Calculated properties

r2SCAN+rVV10 gives La₅Si₃ (space group P6₃/mcm) (remark: the magnetic order is undecided) a magnetic moment of 0.30 μB per atom.